Calculated properties

Crystal, Symmetry, System, Functional, Remark, Result, lab value
NbRhBa2O6, "Fm-3m, No. 225", -, hybrid DFT (HSE06), -, ΔHf -2.53 eV atom⁻¹, -
CoZnTi4N2, "Amm2, No. 38", ε_biax = +2.4% in the (010) plane, BEEF-vdW, -, calculated band gap Eg 0.00 eV, -
Cd4SSe2Te, R3m, -, Stillinger-Weber (force field), -, atomic volume 28.4 Å³ per atom, -
NbScSr2O6, "C2/m, No. 12", shear strain of +3.6% between the [001] and [010] directions, DFT-PBEsol, without LO-TO splitting, top zone-centre optical mode 805 cm-1, -
TiTa2N3, "Cm, No. 8", -, DFT (r2SCAN), -, ΔHf -1.41 eV atom⁻¹, -
In3PdLa, "I4mm, No. 107", -, DFT-PBEsol, without LO-TO splitting, top zone-centre optical mode 209 cm-1, -
AlHf2C, "R-3m, No. 166", using the Hf2GaC cell parameters, hybrid DFT (HSE06), -, min. optical phonon freq. at Γ (imag. as negative) 134.4 cm-1, -
MoTiN2, "P312, No. 149", -, optB88-vdW, -, ΔHf -1.19 eV atom⁻¹, -
Sc2SSe2, "R-3m, No. 166", -, r2SCAN+D3(BJ), -, min. optical phonon freq. at Γ (imag. as negative) 68.67 cm-1, -
MgGeTe2, "R-3m, No. 166", -, DFT (r2SCAN), -, ΔHf -0.46 eV atom⁻¹, -
TiO2, I4/m, on the lattice of GeO2, DD-r2SCANH, -, calculated band gap Eg 4.82 eV, unstrained TiO2 (phase not stated): band gap 3.1 eV (298 K)
CuPd2, "P6_3/mmc, No. 194", -, DFT (r2SCAN), -, resistivity ρ at 300 K 6.9 uOhm cm, -